formula, space group, case, functional, remark, result
(110)-oriented MgGa2 surface, No. 139, 8.6 Å thin film, PBEsol, -, D(E) averaged from about 0.2 eV below to about 0.2 eV above EF 0.390 states/eV per atom
Ti3Nb2Al2, No. 166, -, r2SCAN+rVV10, -, D(E) averaged from about 0.2 eV below to about 0.2 eV above EF 1.109 states/eV per atom
(101)-oriented PtAl4Ge surface, No. 123, 6.9 Å thin film, r2SCAN, -, D(E) averaged from about 0.2 eV below to about 0.2 eV above EF 0.204 states/eV per atom
(110)-oriented YPdGe2 surface, No. 11, 8.6 Å thin film, r2SCAN, -, D(E) averaged from about 0.2 eV below to about 0.2 eV above EF 0.425 states/eV per atom
NbV6Mo2, -, "slab model of the (001) surface, thickness: approx. 9 Å, indexing: ordered cell, substitution: Ti for outermost V", HSE06, -, D(E) averaged from about 0.2 eV below to about 0.2 eV above EF 0.863 states/eV per atom
(100)-oriented RhCo2 surface, No. 129, 6.5 Å thin film, AM05, -, D(E) averaged from about 0.2 eV below to about 0.2 eV above EF 1.433 states/eV per atom; spin polarization P close to the Fermi level -34.13 %; highest spin moment of any atom 1.868 μ_B
Ta5W4Pt, No. 123, -, HSE06, -, D(E) averaged from about 0.2 eV below to about 0.2 eV above EF 0.519 states/eV per atom
(11-20)-oriented Zr2S3 surface, No. 148, 12.3 Å thin film, vdW-DF3-opt2, -, D(E) averaged from about 0.2 eV below to about 0.2 eV above EF 0.418 states/eV per atom
(110)-oriented Ti2TaNb8 surface, No. 12, 8.6 Å thin film, LDA, -, D(E) averaged from about 0.2 eV below to about 0.2 eV above EF 1.458 states/eV per atom
TaAu5, -, "slab model of the (10-10) surface, ~13 Å slab cut parallel to the {11-20} planes of the hexagonal parent structure", r2SCAN, -, D(E) averaged from about 0.2 eV below to about 0.2 eV above EF 0.547 states/eV per atom
PdNiSn4, P4/mmm, "(101) surface, 3.7 Å film", HSE06, doubtful, D(E) averaged from about 0.2 eV below to about 0.2 eV above EF 0.517 states/eV per atom
(110)-oriented Sc3RuPt2 surface, No. 123, 7.0 Å thin film, r2SCAN, -, D(E) averaged from about 0.2 eV below to about 0.2 eV above EF 0.699 states/eV per atom